Computed values

Crystal & Space group & System & Functional & Remark & Result \\
\hline
reaction [Ni(NH3)3(H2O)3]²⁺ + NH3 ⇌ [Ni(NH3)4(H2O)2]²⁺ + H2O in aqueous solution & - & - & ωB97M-V/SMD//B3LYP-D4 with 12 explicit outer waters & this method missed its lab check; the method's mean absolute error on like measurements is 1.8 log units & log10 of the complex formation constant at 25 °C 2.7; standard Gibbs free energy of reaction at 25 °C -15.5 kJ mol⁻¹ \\
Cu2O(100) slab with 5.6 bridge-bonded OH per nm² (native Cu oxide model) & - & reaction O-H* + Ru(dmpd)2 → O-Ru(dmpd)* + Hdmpd (Ru(dmpd)2 = bis(2,4-dimethylpentadienyl)ruthenium), slab cell with a surface area of 1.43 nm² & optB88-vdW//r2SCAN+rVV10 & not checked against measurements & ΔE, separated reactants → adsorbed products -0.52 eV; reaction energy between isolated reactants and isolated products 0.52 eV; energy of desorption of the volatile product 1.04 eV \\
Ta-doped 2H-WS2 (P63/mmc, 12.5% of W sites substituted, 2.3×10²¹ cm⁻³) & - & neutral dopants periodically arranged in the layered bulk, cell fixed to the undoped r2SCAN+rVV10 one, spin-orbit interaction omitted & TASK on r2SCAN+rVV10 geometries & not checked against measurements & ΔE_C on doping, lowest sublevel of the split edge 0.078 eV; unfolded spectral weight of the lowest component of the split conduction band minimum 65 %; shift with doping of the next-to-lowest level of the split conduction band minimum (CBM) 0.146 eV; Bloch spectral weight of the next-to-lowest level of the split CB edge 24 % \\
HF adsorbed on bare zinc-blende ZnS(110) & - & coverage 0.82 × 10¹⁴ cm⁻², molecular state & r2SCAN+rVV10 & - & q_ads (Bader, net) -0.05 e; vacuum level shift ΔE_vac due to adsorption 0.03 eV \\
wurtzite GaN co-doped with Mg (25% of cation sites) and W (8.33% of cation sites) & - & cell and ions relaxed to zero stress, single Ga32Mg12W4N48 SQS cell & r2SCAN+rVV10 & not checked against measurements & static dielectric constant in the c-plane, strain-clamped 11.16; κ_33 (static, fixed strain) 12.42 \\
the gas-phase dissociative electron attachment e⁻ + MnF2 → MnF + F⁻ & - & - & PBE0-D3(BJ)//ωB97X-D3(BJ) & not checked against measurements & thermochemical threshold at 0 K 2.20 eV \\
L12 NbRh3 & - & - & RPBE & not checked against measurements & λ_e-ph 0.261; transport EPC constant λ_tr 0.262; logarithmically averaged phonon energy ħω_log 19.8 meV \\
gaseous SiF2Cl2⁻ & - & doublet, anion of: dichlorodifluorosilane & ωB97X-D3(BJ) & - & E_ZPE 0.213 eV; minimum harmonic frequency ω_min 125 1/cm; highest vibrational frequency in the harmonic approximation 841 1/cm \\
the reaction CH3C(CH2)N* → CH2C(CH2)N* + H* on Si-terminated TaSi2(10-12) & - & - & r2SCAN+rVV10//rev-vdW-DF2 & not checked against measurements; the surface itself rearranges & reaction energy E_rxn, non-interacting separate adsorbates 0.35 eV \\
a-HfO2/a-InGaZn4O7 interface with a nearby oxygen vacancy & - & 5.4 Å into the amorphous HfO2 from interface 1, total charge +2, reaction: H in the O vacancy + H on a nearby anion → the vacancy + H2 & HSE06 + transition-state theory with a kT/h prefactor & one path at one site in one model; not checked against measurements & order of magnitude, log10(k/s⁻¹), of the forward rate with zero-point vibrational energy correction at 125 °C -1.7; order of magnitude, log10(k/s⁻¹), of the forward rate with zero-point vibrational energy correction at 400 °C 4.5; log10 of the ZPE-corrected reverse rate constant in s⁻¹ at 125 °C 9.5; log10 of the ZPE-corrected reverse rate constant in s⁻¹ at 400 °C 11.1 \\
m-zirconium(IV) oxide & - & complex of Al on the Zr site and an O vacancy, charge-state-specific ground-state geometry & DD-r2SCAN & not checked against measurements & minimum eigenvalue of the elastic dipole tensor P(q = +1), electron chemical potential at the VBM (positive for a defect that expands the host) -13.7 eV; intermediate principal value of the force dipole tensor (elastic dipole, positive for dilation of the crystal) in the +1 charge state, E_F at the valence band top -6.2 eV; maximum eigenvalue of the elastic dipole tensor P_ij for q = +1 and E_F = E_VBM (positive = expansive) 1.0 eV \\
bare Ru(0001) surface & - & ordered monolayer of the thiol C11H22S (R-SH → RS* + ½ H2, R = undec-10-enyl), 5.29 molecules per square nanometre, with 1 in the computational cell & rev-vdW-DF2 & - & number of gauche defects in the tails 0 per cell; mean number of adsorbate–substrate bonds 3 per molecule; avg. bond length, adsorbate S to substrate Ru 2.34 Å \\
gaseous IrCp(CO)(thf) & - & thf: tetrahydrofuran & PBE0-D3(BJ) & - & shortest Ir-C bond length (center to ligand) 1.806 Å; longest Ir–C distance from central atom to ligand 2.303 Å; central-atom-to-ligand Ir-O distance 2.136 Å; q_IAO of the central Ir 0.56 e; Bader charge of the central Ir atom 0.51 e \\
single gas-phase pair of neutral Cl and La atoms & - & lowest-energy electronic solution found, vs. two non-interacting atoms & scalar-relativistic ωB97M-V & not checked against measurements & interaction energy at a separation of 0.25 Å 9847.1 eV; interaction energy at a separation of 0.3 Å 6443.6 eV; interaction energy at a separation of 0.35 Å 4334.1 eV; interaction energy at a separation of 0.4 Å 3040.2 eV; interaction energy at a separation of 0.45 Å 2209.0 eV; interaction energy at a separation of 0.5 Å 1649.0 eV \\
Ge (germanium) & - & complex of a substitutional C impurity and H at an interstitial site, at the measured lattice, charge -1, C3v symmetry, local vibrational mode: the 4th highest of 4 & r2SCAN meta-GGA & - & mode kinetic energy fraction on the defect C 0.85; mode kinetic energy fraction on the defect H 0.07; maximum kinetic energy distribution (KED) fraction among the 3 germanium atoms 2.06 Å from the defect's carbon 0.02; 2nd highest kinetic energy distribution (KED) fraction among the 3 germanium atoms 2.06 Å from the defect's carbon 0.02; kinetic energy fraction of the mode localised on the 3rd largest contributor of the 3 Ge neighbours at 2.06 Å from the defect C 0.02; angle of the mode eigenvector to a ⟨111⟩ axis at the defect's carbon atom 0 degrees \\
electron-attachment-induced cleavage of vapor-phase MoF2Cl2 into neutral MoF2Cl and the atomic chlorine anion & - & - & r2SCAN-D4//ωB97X-D3(BJ) & not checked against measurements & thermochemical threshold at 0 K 0.00 eV \\
beta-trisilicon tetranitride & P63/m & complex of Al on the Si site and C on the Si site, charge -1, atom: C with 4 N at 1.45 to 1.58 Å, part of the defect & HSE06 ΔSCF on r2SCAN geometries & such values missed their lab check & C 1s core-level binding energy shift relative to substitutional C on the Si site in charge state 0 -0.66 eV \\
attack by water, facilitated by aqueous H2PO4⁻, that cleaves the Si–N linkage of a Si(NH2)3-N(SiH3)2 cluster representing silicon nitride & - & associative pathway, 3 additional explicit waters, etchant concentration 1 mol/L & r2SCAN-D4/SMD//B3LYP-D4 & this method missed its lab check; in ωB97M-V/SMD it lies below a neighboring minimum, so is no barrier from that side & Gibbs free energy change from the isolated reactants to the second transition state (hydrogen transfer) at 25 °C -3.3 kJ mol⁻¹ \\
initially bare Ag(111), after adsorbing 1.2 I per nm² & - & 0.86 nm² cell & r2SCAN+rVV10 & from a provisional projection & initial-state average ICOHP of the back bonds to Ag left unbroken, for surface Ag that gains 1 added I neighbors -0.62 eV; ICOHP_avg,after of retained Ag–Ag back bonds for surface Ag coordinated by 1 added I -0.59 eV \\
rock salt AlN with Ca on 4.17% of the cation sites and Zr on 4.17% of the cation sites & - & stress-free, one quasi-random Al44Ca2Zr2N48 cell & DFT-LDA & the same calculation in r2SCAN+rVV10 missed its lab check & relative energy (wurtzite phase = 0) 190.2 meV per formula unit \\
gas-phase dissociative electron attachment e⁻ + Si(vinyl)F → SiF + C2H3⁻ & - & - & r2SCAN-D4//ωB97X-D3(BJ) & not checked against measurements & thermochemical threshold at 0 K 2.97 eV \\
one Cu atom filling a single Co vacancy 0.1 Å beneath the Co/Si-terminated (100) facet of CoSi & - & - & BEEF-vdW on rescaled rev-vdW-DF2 geometries & the same calculation in rev-vdW-DF2 missed its lab check on pure metals; the clean slab may be magnetic & substitution energy ΔE_sub (Cu source: solid Cu, Co sink: bulk ferromagnetic Co) 0.34 eV \\
single gas-phase pair of neutral Al and Ni atoms & - & lowest-energy electronic solution found, vs. two non-interacting atoms & scalar-relativistic r2SCAN & not checked against measurements & interaction energy at a separation of 0.2 Å 6965.2 eV; interaction energy at a separation of 0.25 Å 4441.3 eV; interaction energy at a separation of 0.3 Å 2901.5 eV; interaction energy at a separation of 0.35 Å 1956.7 eV; interaction energy at a separation of 0.4 Å 1365.5 eV; interaction energy at a separation of 0.45 Å 979.0 eV \\
hydrogen-terminated silicon (111) with one Si-H bond per top-layer atom & - & etch step (*Si)SiI3 + HCl(g) → *SiH + SiI3Cl(g) (HCl breaking the last Si-Si back bond), 1.15 nm² slab model & transition-state theory on rev-vdW-DF2//r2SCAN+rVV10 & r2SCAN+rVV10 missed its lab check on barriers; a lower path may exist & log10 of the rate of passage through the TS in s⁻¹ per free site from the gas-phase reactant at 1 Torr and 25 °C -29.0; log10 of the rate of passage through the TS in s⁻¹ per free site from the gas-phase reactant at 1 Torr and 250 °C -15.4; log10 of the rate of passage through the TS in s⁻¹ per free site from the gas-phase reactant at 1 Torr and 600 °C -8.0; log₁₀[k(25 °C)/s⁻¹] for reaction from the adsorbed complex -23.7; log₁₀[k(250 °C)/s⁻¹] for reaction from the adsorbed complex -8.6 \\
N on O's site in amorphous In-Ga-Zn oxide (In:Ga:Zn = 5:1:6) & - & charge +1, as N bonded to an O, with O bonded to Zn at 2.02 Å, Zn at 2.12 Å, Zn at 2.39 Å, In at 2.55 Å, and N bonded to Zn at 1.96 Å, Zn at 1.99 Å, Zn at 2.02 Å, Zn at 2.06 Å & r2SCAN meta-GGA & a learned potential made the glass; the holes would rather be in the valence band & r(O–N) 1.641 Å; highest local vibrational mode frequency of the defect (harmonic, frozen host) 617 1/cm; Bader charge of that O -0.89 e; Bader charge of that N -1.00 e \\
zinc-blende GeSi & - & Gd on the Ge site & HSE06 hybrid DFT & not converged with the cell's size; a charge may not be stable; not checked against measurements & E_ZPL (electron capture, initial charge 0) 0.78 eV; E_rel (e⁻ capture at q = 0) 0.26 eV; ⟨ħω⟩ (e⁻ capture, initial q = 0) 23 meV; lower bound on the Huang–Rhys factor S for electron capture in charge state 0 11.3; classical NMP barrier (e⁻ capture, initial charge state 0) 0.27 eV; luminescence band maximum for radiative capture of an electron by the defect with charge 0 0.53 eV \\
reaction Ti(C2H5)I3* + H* → TiI3* + C2H6* on Al-terminated γ-TiAl(110) & - & - & RPBE//rev-vdW-DF2 & a much lower path may exist & E_act vs. separately adsorbed reactants 1.26 eV \\
one Ta adatom on free-standing monolayer 1T-PtSe2 with one Pt vacancy & - & - & r2SCAN+rVV10 & not checked against measurements; may not be converged; the atom pulls one of the sheet's from its place; from below, a trap on the path costs more to leave & activation energy for passing through the sheet from above, starting from the landing site 3.86 eV; through-layer migration barrier for an atom landing on the lower face, relative to its landing site 1.04 eV \\
SiMe2(NMe2)2 adsorbed on amorphous SiO2 with 4.1 Si-CH3 per nm² & - & coverage 0.69 per nm², intact & HSE06-D3//r2SCAN+rVV10 & not checked against measurements; one small patch, and a learned potential made the glass & E_ads (negative for stable adsorption) -0.75 eV \\
alpha-beryllium monoxide & - & In on the Be site, defects of charge +1, no scattering by free electrons or holes, mean over crystal directions & HSE06 (partly with r2SCAN force constants) + T-matrix and Boltzmann transport & the same calculation in r2SCAN missed its lab check on dopants that give free carriers; the defect's scattering is probably a little low; from a small supercell, whose images affect the defect strongly & κ_L at 300 K with 1 × 10¹⁷ defects/cm³ 381 W/mK; lattice thermal conductivity κ_L (300 K, 1e18 defects/cm³) 371 W/mK; lattice thermal conductivity κ_l (300 K, 1e19 defects/cm³) 317 W/mK; lattice contribution to the thermal conductivity at 300 K with 1 × 10²⁰ defects per cm³ 156 W/mK; κ_ph (T = 300 K, n_def = 1 × 10²¹ cm⁻³) 35.1 W/mK \\
Al2O3 on the As-terminated (001) face of In0.5Ga0.5As & - & model's 2 As atoms bonded to one As, one Ga, one H and one In in the In0.5Ga0.5As in a stack & PBEsol on HSE06 geometries & atoms' shifts narrowly missed their lab check; one small model of the interface; the alloy is an ordered stand-in & avg. initial-state As 3d CLS vs. mean BE in the In0.5Ga0.5As interior 0.57 eV; lowest initial-state As 3d BE shift with respect to the average line position in the In0.5Ga0.5As interior 0.53 eV; maximum As 3d BE shift in the initial-state approximation, referenced to the mean BE inside the In0.5Ga0.5As 0.60 eV \\
clean Cu(111) surface & - & reaction Cu(hfac)2 → Cu(hfac)* + hfac* (Cu(hfac)2 = bis(hexafluoroacetylacetonato)copper), slab cell with a surface area of 1.48 nm² & RPBE//r2SCAN+rVV10 & r2SCAN+rVV10 missed its lab check on barriers; a lower, reacted state exists; the adsorbed molecule has a nearly broken bond & activation energy from the adsorbed state -0.03 eV \\